BEEF-vdW on rescaled rev-vdW-DF2 geometries gives a substitutional Rh impurity at a lattice site 2.5 Å beneath the (111) surface of Mo (remark: the same calculation in rev-vdW-DF2 missed its lab check on pure metals) a substitution energy of Rh for Mo relative to bulk Rh and bulk Mo of 0.65 eV and a segregation energy ΔE_seg referenced to a like site 5.2 Å beneath the surface (negative values favour this site) of 0.01 eV.
rev-vdW-DF2 gives a substitutional In impurity at a lattice site 2.3 Å beneath the (10-11) surface of Ru (remark: this method missed its lab check on pure metals) a substitutional impurity formation energy (μ_In set by gaseous InH3 minus 3/2 H2, μ_Ru by bulk solid Ru) of -0.73 eV and a segregation energy ΔE_seg referenced to a like site 4.4 Å beneath the surface (negative values favour this site) of 0.28 eV.
RPBE on rescaled rev-vdW-DF2 geometries gives a substitutional H impurity at a lattice site 1.5 Å beneath the (100) surface of W (H relaxed to one side of the vacancy, including the energy of vacancy formation) (remark: the same calculation in rev-vdW-DF2 missed its lab check on pure metals; metastable, as a structure with a displaced host atom lies over 1 eV lower) a substitutional energy of H in place of W (H from ½ H2 gas, W to bulk W) of 2.13 eV and a segregation energy ΔE_seg referenced to a like site 4.6 Å beneath the surface (negative values favour this site) of -1.25 eV.
rev-vdW-DF2 predicts that the C54-TiSi2(111) slab with one Sc atom substituted at the Ti site 4.7 Å below its Si-terminated surface (shortest axis a, longest axis c) (remark: this method missed its lab check on pure metals; the clean surface is partly reconstructed) has a substitution energy of Sc for Ti relative to bulk Sc and bulk Ti of 0.62 eV.
RPBE on rescaled rev-vdW-DF2 geometries predicts that substitutional Pd at the Si site 2.6 Å below the Si-terminated (011) surface of MnP-type RhSi (indexed with b < a < c) (remark: the same calculation in rev-vdW-DF2 missed its lab check on pure metals) has a substitution energy of Pd for Si relative to bulk Pd and bulk Si of 2.80 eV and a segregation energy ΔE_seg referenced to a like site 4.2 Å beneath the surface (negative values favour this site) of -0.13 eV.
rev-vdW-DF2 gives Hf-for-Si substitution at one site in the top plane of the Si-terminated hexagonal MoSi2(10-11) surface (remark: this method missed its lab check on pure metals) a substitution energy of Hf for Si relative to bulk Hf and bulk Si of -0.02 eV and a segregation energy ΔE_seg referenced to a like site 4.5 Å beneath the surface (negative values favour this site) of -1.36 eV.
BEEF-vdW on rescaled rev-vdW-DF2 geometries gives one P atom filling a single Si vacancy 3.4 Å beneath the Si/Ti-terminated (210) facet of TiSi (in the b < c < a setting) (remark: the same calculation in rev-vdW-DF2 missed its lab check on pure metals) a substitutional impurity formation energy (μ_P set by gaseous PH3 minus 3/2 H2, μ_Si by bulk solid Si) of -0.70 eV and a segregation energy ΔE_seg referenced to a like site 5.0 Å beneath the surface (negative values favour this site) of -0.07 eV.
r2SCAN+rVV10 on rescaled rev-vdW-DF2 geometries predicts that Zr substituting for one W atom at a depth of 1.2 Å in Si-terminated tetragonal WSi2(112) (remark: the same calculation in rev-vdW-DF2 missed its lab check on pure metals) has a substitution energy of Zr for W relative to bulk Zr and bulk W of -0.34 eV and a segregation energy ΔE_seg referenced to a like site 5.1 Å beneath the surface (negative values favour this site) of -0.92 eV.
r2SCAN+rVV10 on rescaled rev-vdW-DF2 geometries predicts that Ru in place of one Ta atom 0.6 Å below the N-terminated ε-TaN(10-11) surface (remark: the same calculation in rev-vdW-DF2 missed its lab check on pure metals) has a substitution energy of Ru for Ta relative to bulk Ru and bulk Ta of 2.16 eV and a segregation energy ΔE_seg referenced to a like site 3.7 Å beneath the surface (negative values favour this site) of -2.31 eV.
RPBE on rescaled rev-vdW-DF2 geometries predicts that one Zr-for-Al substitution 1.1 Å deep in Al3Ti(110) with Al termination (remark: the same calculation in rev-vdW-DF2 missed its lab check on pure metals) has a substitution energy of Zr for Al relative to bulk Zr and bulk Al of 0.44 eV and a segregation energy ΔE_seg referenced to a like site 4.0 Å beneath the surface (negative values favour this site) of 0.00 eV.
BEEF-vdW on rescaled rev-vdW-DF2 geometries gives Ga in place of one N atom 2.1 Å below the TiN(100) surface (remark: the same calculation in rev-vdW-DF2 missed its lab check on pure metals; run without spin, though it may be magnetic) a Ga-for-N substitution energy relative to gas-phase GaH3 less 3/2 H2 (Ga source) and gas-phase NH3 less 3/2 H2 (N sink) of 4.81 eV and a segregation energy ΔE_seg referenced to a like site 4.3 Å beneath the surface (negative values favour this site) of -0.29 eV.
RPBE on r2SCAN geometries gives Hf-site Ge in amorphous Hf41Si11N48 (averaged over sites) (remark: not checked against measurements; a learned potential made the glass) a substitution energy relative to bulk Ge and bulk Hf of 3.37 eV.
r2SCAN meta-GGA gives W-site Re in amorphous WSi2 (averaged over sites) (remark: not checked against measurements; a learned potential made the glass) a substitution energy relative to bulk Re and bulk W of -0.32 eV.
RPBE on r2SCAN geometries gives Cu-site Hf in amorphous Cu50Zr50 (averaged over sites) (remark: not checked against measurements; a learned potential made the glass) a substitution energy relative to bulk Hf and bulk Cu of 1.16 eV.
RPBE on r2SCAN geometries predicts that Zr on Ta's site in amorphous Ir45Ta55 (mean over sites) (remark: not checked against measurements; a learned potential made the glass; only 2 sites gave a value) has a substitution energy relative to bulk Zr and bulk Ta of 0.37 eV.
r2SCAN meta-GGA gives Zr-site Sb in amorphous Zr41Si11N48 (averaged over sites) (remark: not checked against measurements; a learned potential made the glass) a substitution energy relative to bulk Sb and bulk Zr of 4.66 eV.
PBEsol on r2SCAN geometries gives In on Nb's site in amorphous Ni60Nb40 (mean over sites) (remark: not checked against measurements; a learned potential made the glass; only 2 sites gave a value) a substitution energy relative to bulk In and bulk Nb of 0.19 eV.
BEEF-vdW on rescaled rev-vdW-DF2 geometries gives Ir substituting for one Si atom at a depth of 0.6 Å in Co/Si-terminated CoSi(100) (remark: the same calculation in rev-vdW-DF2 missed its lab check on pure metals; the clean slab may be magnetic) a substitution energy of Ir for Si relative to bulk Ir and bulk Si of 1.81 eV.
r2SCAN meta-GGA predicts that Ta-site Pd in amorphous Ta39Al14N47 (averaged over sites) (remark: not checked against measurements; a learned potential made the glass) has a substitution energy relative to bulk Pd and bulk Ta of 1.45 eV.
rev-vdW-DF2 predicts that Rh substituting for one Pd atom in the first layer of the Pd(100) surface (remark: this method missed its lab check on pure metals) has a substitution energy of Rh for Pd relative to bulk Rh and bulk Pd of 0.63 eV and a segregation energy ΔE_seg referenced to a like site 3.9 Å beneath the surface (negative values favour this site) of 0.38 eV.
RPBE on rescaled rev-vdW-DF2 geometries gives Zn in place of one Si atom in the top plane of the Si-terminated ZrSi2(021) surface (axes c < a < b) (remark: the same calculation in rev-vdW-DF2 missed its lab check on pure metals; metastable, as the impurity lies lower away from the site) a substitution energy of Zn for Si relative to bulk Zn and bulk Si of 0.48 eV and a segregation energy ΔE_seg referenced to a like site 5.6 Å beneath the surface (negative values favour this site) of -0.25 eV.
RPBE on rescaled rev-vdW-DF2 geometries predicts that a single Rh-for-Si substitution 0.6 Å beneath the terminating Ni layer of δ-Ni2Si(100) (indexed with b < a < c) (remark: the same calculation in rev-vdW-DF2 missed its lab check on pure metals; the clean slab may be magnetic) has a substitution energy of Rh for Si relative to bulk Rh and bulk Si of 2.19 eV.
BEEF-vdW on rescaled rev-vdW-DF2 geometries predicts that Rh in place of one Nb atom 2.2 Å below the Nb(110) surface (remark: the same calculation in rev-vdW-DF2 missed its lab check on pure metals) has a substitution energy of Rh for Nb relative to bulk Rh and bulk Nb of -0.82 eV and a segregation energy ΔE_seg referenced to a like site 4.6 Å beneath the surface (negative values favour this site) of 0.48 eV.
rev-vdW-DF2 predicts that Ga substituting for one Si atom at a depth of 1.6 Å in Ni/Si-terminated NiSi(010) (indexed with b < a < c) (remark: this method missed its lab check on pure metals) has a substitutional impurity formation energy (μ_Ga set by gaseous GaH3 minus 3/2 H2, μ_Si by bulk solid Si) of -1.06 eV and a segregation energy ΔE_seg referenced to a like site 5.0 Å beneath the surface (negative values favour this site) of 0.14 eV.
rev-vdW-DF2 gives Mg in place of one Ni atom 1.7 Å below the ferromagnetic Ni(100) surface (remark: this method missed its lab check on pure metals) a Mg-on-Ni substitutional formation energy E_form with chemical potentials from the elemental solids (Ni ferromagnetic) of -0.15 eV and a segregation energy ΔE_seg referenced to a like site 5.2 Å beneath the surface (negative values favour this site) of 0.04 eV.
RPBE on r2SCAN geometries gives Bi on Ru's site in amorphous Ru50Zr50 (mean over sites) (remark: not checked against measurements; a learned potential made the glass) a substitution energy relative to bulk Bi and bulk Ru of 0.78 eV.
r2SCAN+rVV10 on rescaled rev-vdW-DF2 geometries predicts that Nb in place of one Si atom 4.2 Å below the Ru/Si-terminated CsCl-type RuSi(110) surface (remark: the same calculation in rev-vdW-DF2 missed its lab check on pure metals) has a substitution energy of Nb for Si relative to bulk Nb and bulk Si of 0.57 eV.
PBEsol on r2SCAN geometries predicts that Ru-site Bi in amorphous Ru37Ta37N26 (averaged over sites) (remark: not checked against measurements; a learned potential made the glass; only 2 sites gave a value) has a substitution energy relative to bulk Bi and bulk Ru of 1.62 eV.
PBEsol on r2SCAN geometries predicts that Ta-site Bi in amorphous Ta40W35Si25 (averaged over sites) (remark: not checked against measurements; a learned potential made the glass; only 2 sites gave a value) has a substitution energy relative to bulk Bi and bulk Ta of 3.14 eV.
rev-vdW-DF2 gives Zr substituting for one Rh atom in the first layer of the Rh(110) surface (remark: this method missed its lab check on pure metals) a substitution energy of Zr for Rh relative to bulk Zr and bulk Rh of -2.80 eV and a segregation energy ΔE_seg referenced to a like site 5.2 Å beneath the surface (negative values favour this site) of -0.61 eV.
RPBE on r2SCAN geometries predicts that Ti-site In in amorphous Ti42Si8N50 (averaged over sites) (remark: not checked against measurements; a learned potential made the glass) has a substitution energy relative to bulk In and bulk Ti of 3.82 eV.